Formula, Space group, Functional, Remark, "Energy of mixing ΔE_mix (reference states: Bi₃Te₄ and Bi₃S₄, both in space group R3̄m) [meV/atom]"
monoclinic ordered Bi₃Te₃.₅S₀.₅, Cm, r2SCAN+D3(BJ), doubtful, 15.42